Simulation summary

HSE run on Nd3CoGaSe7 (P63) (remark: 4f levels left out) finished: calculated smallest direct gap = 2.32 eV
HSE run on C26H34N4O6S2 (P-1, #2) finished: calculated smallest direct gap = 4.26 eV, calculated band gap in the presence of spin-orbit coupling = 4.26 eV
HSE run on Li6WO6 (R-3, #148) finished: calculated smallest direct gap = 5.03 eV, calculated band gap in the presence of spin-orbit coupling = 4.89 eV, calculated smallest same-k valence-to-conduction gap with SOC = 4.96 eV
HSE run on Rb3PrPm2S6 (C2/m, #12) (remark: 4f levels left out) finished: calculated smallest direct gap = 3.43 eV
HSE run on BaIr2O6 (P-31m) finished: calculated smallest direct gap = 1.38 eV
HSE run on Sr2FeO4 (P2_1/c, #14) finished: calculated smallest direct gap = 2.45 eV
HSE run on C10H8CdClN3O2 (P-1, #2) finished: calculated smallest direct gap = 3.98 eV, calculated band gap in the presence of spin-orbit coupling = 3.80 eV
HSE run on barium hafnium sulfide (R-3c, #167) finished: calculated smallest direct gap = 1.99 eV, calculated band gap in the presence of spin-orbit coupling = 1.90 eV, calculated smallest same-k valence-to-conduction gap with SOC = 1.90 eV
HSE run on NaPtF6 (R-3, #148) finished: calculated smallest direct gap = 1.61 eV
r2SCAN+rVV10 run on Ba11Nb6S28 (P1, #1) finished: calculated smallest direct gap = 0.85 eV
HSE run on K6FeBr8 (I4/mmm, #139) finished: calculated smallest direct gap = 3.85 eV
HSE run on CsBC2F8 (P2_1/m, #11) finished: calculated smallest direct gap = 8.50 eV, calculated band gap in the presence of spin-orbit coupling = 8.37 eV
HSE run on Cr(C3H6O)2(SCN)2 (P-1) finished: calculated smallest direct gap = 2.58 eV
r2SCAN+rVV10 run on C15H13FN2O (C2) finished: calculated smallest direct gap = 3.19 eV
HSE run on Na3DyTm2Te6 (C2/m, #12) (remark: 4f levels left out) finished: calculated smallest direct gap = 2.51 eV, calculated band gap in the presence of spin-orbit coupling = 1.50 eV, calculated smallest same-k valence-to-conduction gap with SOC = 2.37 eV
HSE run on CsTlGeOSe2 (C2/m) finished: calculated smallest direct gap = 2.92 eV, calculated band gap in the presence of spin-orbit coupling = 2.75 eV, calculated smallest same-k valence-to-conduction gap with SOC = 2.80 eV
HSE run on RaSbO2At (Cmcm, #63) finished: calculated smallest direct gap = 3.36 eV, calculated band gap in the presence of spin-orbit coupling = 2.58 eV, calculated smallest same-k valence-to-conduction gap with SOC = 2.94 eV
HSE run on Cr2TiSe4 (C2/m, #12) finished: calculated smallest direct gap = 0.28 eV
HSE run on ZrTiIr2Bi2 (Pm, #6) finished: calculated smallest direct gap = 1.10 eV, calculated band gap in the presence of spin-orbit coupling = 1.01 eV, calculated smallest same-k valence-to-conduction gap with SOC = 1.01 eV
HSE run on Cs2K5O2Cl3 (I4/mmm) finished: calculated smallest direct gap = 2.47 eV, calculated band gap in the presence of spin-orbit coupling = 2.46 eV
r2SCAN+U+rVV10 run on KCdCrCl6 (P-31c, #163) finished: calculated smallest direct gap = 3.03 eV
HSE run on TlMnTiTe3 (P2_1/m, #11) finished: calculated smallest direct gap = 1.13 eV, calculated band gap in the presence of spin-orbit coupling = 1.00 eV
HSE run on 39H-carborundum (P3m1, #156) finished: calculated smallest direct gap = 4.04 eV, calculated band gap in the presence of spin-orbit coupling = 2.80 eV; vs experimental value: SiC (3C, F-43m): smallest direct gap 6.0 eV (298 K); SiC (4H, P63mc): band gap 3.23 eV (300 K)
r²SCAN run on SnSO4 (P21/c) finished: calculated smallest direct gap = 4.76 eV, calculated band gap in the presence of spin-orbit coupling = 4.71 eV
HSE run on Li3Sc3USe8 (R-3m, #166) finished: calculated smallest direct gap = 1.83 eV
HSE run on Fe3(PO4)2(OH)3 (Pbcn, #60) finished: calculated smallest direct gap = 3.51 eV
r2SCAN+rVV10 run on C6H7N3 (P2_1/c, #14) finished: calculated smallest direct gap = 3.40 eV
HSE run on Ti2NiOsSb2 (I-42d, #122) finished: calculated smallest direct gap = 1.00 eV, calculated band gap in the presence of spin-orbit coupling = 0.79 eV, calculated smallest same-k valence-to-conduction gap with SOC = 0.94 eV
HSE run on Ca7GeN6 (Pbcn, #60) finished: calculated smallest direct gap = 2.78 eV, calculated band gap in the presence of spin-orbit coupling = 2.79 eV
HSE run on melilite-type dibarium magnesium disilicate finished: calculated smallest direct gap = 6.37 eV, calculated band gap in the presence of spin-orbit coupling = 6.27 eV; vs experimental value: Ba2MgSi2O7 (phase not stated): band gap 7.44 eV (approximate, host of Eu-doped phosphor, photoluminescence excitation)
r2SCAN+rVV10 run on NaBiTeS (R3m, #160) finished: calculated smallest direct gap = 1.87 eV, calculated band gap in the presence of spin-orbit coupling = 0.91 eV
r2SCAN+U run on Ra2YbPuO6 (Fm-3m, #225) finished: calculated smallest direct gap = 0.85 eV